Simulation summary

Cs2RbIrBr6 (Fm-3m, cubic)
functional: r2SCAN+rVV10
volume: 35.7 Å³ per atom